First-principles data

With PBEsol, we obtain for hexagonal MnPRh [P-62m, hexagonal] a shear sound speed (polycrystalline) of 3.140 km s⁻¹ and a Debye temperature Θ_D from the average sound velocity of 448.7 K.